First-principles data

With PBEsol, we obtain for monoclinic Ti2N2O (Cc, no. 9) a harmonic mean of the directional hole effective masses of 1.158 m_0.
With PBEsol, we obtain for Ga2AlBN4 (Cm) a harmonic mean of the directional hole effective masses of 0.609 m_0.
With PBEsol, we obtain for Li2AgCl3 (Immm) (+2.4% biaxial strain in the (100) plane, other dimensions held) (remark: doubtful) a harmonic mean of the directional hole effective masses of 1.354 m_0.
Calculations on orthorhombic GaPO4 (Pnma, no. 62) (at the lattice parameters of InPO4) with r²SCAN (remark: doubtful) yield a harmonic mean of the directional hole effective masses of 2.438 m_0.